First-principles data

monoclinic SbTe₂Se₆ in C2/m by r²SCAN+rVV10 → elastic constant (C46) 8.8 GPa